Computed values

Formula & Symmetry & Case & Method & Average κ$_{L}$ at 300 K (BTE, r2SCAN) [W/m·K] & Lattice thermal conductivity along the least conductive direction at 300 K (BTE, r2SCAN) [W/m·K] & Ratio of maximum to minimum directional lattice thermal conductivity at 300 K from the Boltzmann transport equation with the r2SCAN functional & Average frequency-normalised phonon broadening at 300 K from r2SCAN including dispersion interactions [%] & off-diagonal share of the phonon thermal conductivity at 300 K (r2SCAN including dispersion interactions) [%] \\
\hline
PbTm2Se4 & Pnma & temperature: 300 & Boltzmann equation in r2SCAN+rVV10 & 0.67 & 0.50 & 2.01 & 4.1 & 28 \\